{"formula": "MgPd6Al", "sg": "P4/mmm", "xc": "r²SCAN", "G [GPa]": 39.1, "modulus of elasticity [GPa]": 109, "lateral contraction ratio ν": 0.39, "density [g/cc]": 9.65, "inverse volume compressibility [GPa]": 161, "universal anisotropy index A^U": 4.3}
{"formula": "Y5Co2Ir", "sg": "I4/mcm", "xc": "r²SCAN", "mean Bader atomic volume of yttrium [Å³]": 18.1, "mean Bader atomic volume of cobalt [Å³]": 25.5, "mean Bader atomic volume of iridium [Å³]": 41.5}
{"formula": "WPd2", "sg": "Immm", "xc": "r²SCAN", "imaginary dielectric function ε2 (interband only) at 0.5 eV": 33, "imaginary dielectric function ε2 (interband only) at 0.75 eV": 26, "imaginary dielectric function ε2 (interband only) at 1 eV": 32, "imaginary dielectric function ε2 (interband only) at 1.25 eV": 42, "imaginary dielectric function ε2 (interband only) at 1.5 eV": 36, "imaginary dielectric function ε2 (interband only) at 2 eV": 28}
{"formula": "Rb3SmY2S6", "sg": "C2/m", "xc": "r²SCAN+rVV10", "VB1–VB2 splitting [eV]": 0.00}